LAK on r2SCAN geometries run on low-density a-InGaZnO4 (ρ = 5.53 g/cm³), Zn atom (bonded to 5 O; 2.70 Å from the defect) at interstitial H (charge +1; as a hydroxyl; nearest metals Ga at 2.3 Å, Zn at 2.6 Å, Zn at 2.7 Å, Ga at 2.9 Å and In at 3.1 Å) (remark: such values missed their lab check; a learned potential made the glass) finished: nuclear quadrupole coupling constant C_Q of ⁶⁷Zn = -28.3 MHz